Calculated properties

Task: estimate the r2SCAN meta-GGA result for a (110)-oriented surface of tetragonal Sc2NbZn in P4/mmm, No. 123 (6.5 Å film).
Answer: mean nearest-neighbor separation 2.781 Å, geometric slab thickness excluding atomic radii 4.556 Å and shortest nearest-neighbor distance 2.675 Å

Q: What does BEEF-vdW give for a (100)-oriented surface of tetragonal UNi2As2 in P4/nmm, No. 129 (8.3 Å film)?
A: The workfunction is 4.46 eV.

Task: estimate the r2SCAN+D3(BJ) result for a sheet of CdCl2-type CdBr2 in R-3m (3 layers).
Answer: cleaving energy 0.20 J/m2

Task: estimate the HSE06 hybrid DFT result for orthorhombic SrInGaO4 in Imma, No. 74.
Answer: VRH shear modulus G 34.80 GPa, Young's modulus E in the Hill approximation 96.40 GPa, SrIn2O4–SrGa2O4 mixing energy (Fd-3m endmembers as reference) 9.487 meV atom⁻¹, VRH Poisson's ratio 0.385, longitudinal sound velocity v_l (polycrystalline) 5.656 km/s and transverse sound velocity v_t of the polycrystalline aggregate 2.447 km/s

Q: What does DFT (PBEsol) give for a neutral native germanium interstitial (Ge_i) in hexagonal La2Ni2GeAs in P-6m2, No. 187 (24-atom cell, from the pure elements) (remark: doubtful: a reported test of magnetic order or of stability may not show what is said of it)?
A: The defect formation enthalpy ΔH_f is 0.32 eV.

Task: estimate the r2SCAN+rVV10 result for a neutral vacant germanium site (Va_Ge) (site 4 of 4) in monoclinic Y4Ge7 in P21, No. 4 (44-atom cell, Y-rich) (remark: doubtful: it includes the strain energy of another functional's geometry).
Answer: defect formation enthalpy ΔH_f -1.10 eV

Q: What does r2SCAN+rVV10 give for a (100)-oriented surface of orthorhombic Sc2NiIn2Sn4 in Cmmm, No. 65 (8.5 Å film)?
A: The density of states within about 0.2 eV of the Fermi energy is 0.616 states/eV per atom.

Task: estimate the N12 result for the (100) surface of SrPtCuAs2 in P4/nmm (6.5 Å film) (remark: doubtful: it includes the strain energy of another functional's geometry).
Answer: surface energy 0.82 J/m2